Computed values

formula	symmetry	system	theory	μ_n at 900 K from AMSET [cm²/Vs]	electron mobility μ_e at 900 K along the second-highest-mobility axis (AMSET) [cm²/Vs]	POP share of the total electron scattering rate at 900 K (pure crystal) [%]	intrinsic electron–polar-phonon scattering rate at 900 K [per ps]	AMSET-calculated mobility at 900 K for an electron concentration of 10¹⁹ cm⁻³ [cm²/Vs]	AMSET n-type conductivity at 900 K for n = 10¹⁹ cm⁻³ [S/cm]
Sc4C3	I-43d	temperature: 900, bands: hse06, carriers: electrons, doping: 19	AMSET without the carriers' screening of phonons (r2SCAN's bands fitted to HSE06's, with spin-orbit coupling)	9	9	92	154.1	9	15